{"formula": "AlB2-type MnB₂", "case": "Cd_Mn defect, on 1 of 8 sublattice sites", "xc": "DFT (PBEsol)", "substitution energy [eV]": 5.54}